compound & case & functional & remark & Bader effective charge of molybdenum in the ground state [e] & Bader charge of Mo with the core hole (hole charge included) [e] \\
\hline
bare (110)-oriented molybdenum surface & surface Mo atom (bonded to 10 Mo, and to O and Mo of the adsorbate; level with the adsorbate-free surface's top heavy atom) beside intact adsorbed MoO2Cl2, coverage 0.89 per nm² & r2SCAN on r2SCAN+rVV10 geometries & partly dissociated, with a bond stretched by over 18%; at best metastable, as a reacted form is lower & 0.29 & -0.16 \\